DFT (PBEsol) predicts that RuPd2NiSi4 (Pm) (+2.4% uniaxial strain along [100]) has a longest Ni bond length in the first coordination shell of 2.436 angstrom and an average transverse strain of -0.928 %.